First-principles data

water interstitial (H2O or 2 OH) in a-InGaZnO$_{4}$ (low density, 5.24 g cm⁻³), charge 0, as two hydroxyls, with O bonded to Zn at 2.04 Å, In at 2.21 Å, Zn at 2.27 Å, and O bonded to Zn at 1.98 Å, In at 2.15 Å; r2SCAN (remark: a learned potential made the glass); highest harmonic wavenumber of the defect's atoms, with the host held 3764 cm-1; mean Bader charge of that O -1.26 e
single Cl-for-O substitution in an amorphous oxide with cation composition In:Ga:Zn = 2:2:1, charge +1, as a chloride ion, with Cl bonded to Ga at 2.32 Å, In at 2.54 Å, In at 2.55 Å; r2SCAN (remark: a learned potential made the glass); highest harmonic wavenumber of the defect's atoms, with the host held 312 cm-1; Bader charge of that Cl -0.60 e